Computed values

PtCd2 (Cmcm, #63)
functional: HSE
calculated band gap: 0.00 eV

Cs2SrMg2S4 (C2/m), +1.6% biaxial strain in the (001) plane
functional: HSE
calculated band gap: 3.60 eV

Ca2Sn3O8 (C2/m, #12), at 15 GPa
functional: SOGGA11-X
calculated band gap: 6.88 eV

B2NP (P3m1, #156)
functional: HSE
calculated band gap: 1.08 eV